Crystal  System  Method  Remark  IR band intensity per simulation cell (electric field along the surface normal) [km/mol]
α-cristobalite SiO$_2$(101) slab bearing 4.9 single silanols (≡Si-OH) per square nanometer of surface  band of the O-H stretch of weakly hydrogen-bonded OH bonded to Si (the higher in wavenumber of 2 such; 2 modes per cell) at the reacting site before the step O-H* + Ir(EtCp)(cod) → O-Ir(cod)* + EtCpH (cod = 1,5-cyclooctadiene), cell area 1.6 nm²  r²SCAN+rVV10  not checked against measurements  8.9